DFT results

Ru2 Si10 W3 (C2/m, #12)
functional: PBEsol
V/N: 13.2 Å3/atom

F6 Mn1 W1 (R-3, #148), +1.6% biaxial strain parallel to (0001), zero out-of-plane strain
functional: PBE
density of states within about 0.2 eV of the Fermi energy: 0.808 states/eV per atom
spin polarisation of the electronic states near the Fermi level: -100 %
largest on-site spin moment: 4.521 μB

Re1 S2 Se2 Ta1 (P3m1, #156)
functional: LDA
V/N: 18.5 Å3/atom

Ag1 La1 O2 (P63/mmc, #194), at 10 GPa
functional: PBE
a-axis length: 3.704 Å
c lattice constant: 12.11 Å
density ρ: 6.433 g/cm³
average nearest-neighbor distance: 2.093 Å
minimum distance from La to its nearest neighbors: 2.373 Å
largest La–ligand distance in the first coordination shell: 2.373 Å

Cr2 K3 Li1 O8 (P-3m1, #164)
functional: SevenNet-0 (machine-learned potential)
V/N: 15.7 Å3/atom

CsCl-type TaRu
functional: PBE
remark: doubtful
avg. Fermi velocity v_F: 3.019 10⁵ m/s

sodalite-type magnesium monoxide
functional: PBEsol
remark: doubtful: it includes the strain energy of another functional's geometry
energy relative to the rock-salt phase: 195.7 meV atom⁻¹

chromous iodide (CrI2) (P21, #4), (010)-plane biaxial strain: +4.5%
functional: r²SCAN+D3(BJ)
remark: doubtful
hole conductivity effective mass (directional harmonic mean): 2.165 m_0

titanium aluminium carbide 312 MAX phase, (0001)-plane biaxial strain: -3%
functional: r2SCAN
remark: doubtful: the average over energy may be far from the value at the Fermi level itself, and can even change the other way
density of states within about 0.4 eV of the Fermi energy: 0.318 states/eV per atom

cooperite (platinous sulfide), (100)-plane biaxial strain: +3%
functional: rev-vdW-DF2
strain energy per atom: 28.28 meV atom⁻¹
mean in-plane stress σ_∥ (positive = tensile): 7.493 GPa

Ni4 Pd3 Pt4 Si5 (Pm, #6)
functional: PBEsol
minimum distance from Pd to its nearest neighbors: 2.381 Å
largest Pd–ligand distance in the first coordination shell: 2.982 Å

Ruddlesden-Popper Ba2ZrS4
functional: PBEsol
V/N: 27.2 Å3/atom

BaAl2 (Fd-3m)
functional: r2SCAN
density of states within about 0.2 eV of the Fermi energy: 0.518 states/eV per atom
modulus of rigidity (Hill average): 32.66 GPa
Hill-averaged Young's modulus: 78.47 GPa
C11: 86.45 GPa
C12: 22.46 GPa
C44: 33.11 GPa

orthorhombic perovskite MgTiO3 (Pnma)
functional: SevenNet-0 (machine-learned potential)
total-energy difference E − E_C2/m: 34.09 meV atom⁻¹

GeSiO4 (Cmmm), +1.6% uniaxial strain along [100], other dimensions held
functional: GLLB-SC
electron effective mass: 0.38 m_0

CuAu-I ordered InGaAs2 (P-4m2), -1.5% biaxial strain in the (001) plane
functional: PBE
a-axis length: 4.151 Å
c lattice constant: 6.080 Å
density ρ: 5.300 g/cm³
average nearest-neighbor distance: 2.540 Å
minimum distance from Ga to its nearest neighbors: 2.505 Å
largest Ga–ligand distance in the first coordination shell: 2.505 Å